DFT results

DFT (PBEsol) predicts that randomly distributed Al vacancies in rhodium aluminide (RhAl) in Pm-3m, #221 (defect-to-lattice-site ratio 6.1:100, corresponding to 12% of the aluminum positions) has a typical nearest-neighbour Al–Al separation of 2.91 Å, a typical shortest Al–Rh distance for each Al atom of 2.52 Å and a typical nearest-neighbour Rh–Rh separation of 2.91 Å.